Simulation summary

According to HISS, MgPtCu₂ [No. 123] has a calculated VBM–CBM gap of 0.00 eV.